{"compound": "ordered Hf0.5Ti0.5Ge", "space_group": "Pmma", "system": "-2.4% uniaxial deformation along [001]", "method": "PET-MAD-S 1.6 (machine-learned potential)", "cell volume per atom [Å³ per atom]": 17}
{"compound": "BiSbSTe2", "space_group": "R3m", "method": "PBE+D3(BJ)", "a [Å]": 4.188, "lattice parameter c [Å]": 29.09, "ρ_calc [g/cm3]": 6.968, "mean nearest-neighbour distance [Å]": 2.961}